K2AcLaO4 [P2/m]
functional: MACE-MPA-0 (machine-learned potential)
ΔEf: -2.75 eV/atom

Ga4AlSb5 [I-4]
functional: mTASK
hole conductivity effective mass (directional harmonic mean): 0.113 m_e